DFT results

With PBE+D3, we obtain for CdCa$_3$O$_4$ [No. 221] (remark: doubtful: it includes the strain energy of another functional's geometry) an enthalpy of mixing ΔH$_{mix}$ from the Fm$\bar{3}$m end members CdO and CaO of -3.633 meV/atom.